{"compound": "BaSiN₂", "space_group": "Cmce", "method": "r²SCAN+rVV10", "κL along a at 300 K (BTE, r2SCAN) [W/m-K]": 10.58, "BTE-calculated b-direction phonon thermal conductivity κph at 300 K in r2SCAN [W/m-K]": 4.76, "phonon thermal conductivity along the c axis at 300 K from r2SCAN Boltzmann transport calculations [W/m-K]": 10.19, "mean free path above which phonons carry half of the heat at 300 K (Boltzmann transport, r²SCAN) [nm]": 37.7, "κL (avg., isotopically pure, 300 K, r2SCAN-BTE) [W/m-K]": 8.57, "r2SCAN BTE 4ph share of heat-carrying phonon scattering at T = 300 K [%]": 4.8}
{"compound": "Cd₄Te₃Se", "space_group": "Pmm2", "method": "r²SCAN+rVV10", "κL along a at 300 K (BTE, r2SCAN) [W/m-K]": 3.91, "BTE-calculated b-direction phonon thermal conductivity κph at 300 K in r2SCAN [W/m-K]": 3.47, "phonon thermal conductivity along the c axis at 300 K from r2SCAN Boltzmann transport calculations [W/m-K]": 3.60, "mean free path above which phonons carry half of the heat at 300 K (Boltzmann transport, r²SCAN) [nm]": 126.5, "κL (avg., isotopically pure, 300 K, r2SCAN-BTE) [W/m-K]": 3.69, "r2SCAN BTE 4ph share of heat-carrying phonon scattering at T = 300 K [%]": 30.0}